First-principles data

| formula | system | method | remark | result |
|---|---|---|---|---|
| Mo_6/SiO2(101) (α-cristobalite, 4.9 NH2 nm⁻²) | lowest form found, unreacted with the surface | rev-vdW-DF2 | the same calculation in r2SCAN+rVV10 missed its lab check; may include a change of the surface itself; rests on an intact structure that is metastable against reacting with the surface; the surface is metastable, as it has a lower form | binding energy per atom against isolated adatoms (positive if bound) 3.50 eV; energy to detach one atom as an isolated adatom 4.83 eV; energy per atom relative to the bulk metal 2.76 eV; binding energy per atom against free atoms (positive if bound) 4.00 eV; energy to split into adsorbed clusters of 4 and 2 atoms 4.20 eV; energy to split into adsorbed clusters of 3 and 3 atoms 5.87 eV |
| H-terminated Si(110) (one H per surface Si atom) | band of the symmetric Hf-Cl stretch of Cl bonded to Hf (one mode per cell) at the reacting site after the step Si-H* + HfCl4 → Si-HfCl3* + HCl, 1.3 nm² cell | r2SCAN+rVV10 | the product may have lower forms | mean length of the stretching bonds 2.303 Å; Cartesian force constant between the bond's two atoms (along the bond) 16.1 eV/Å² |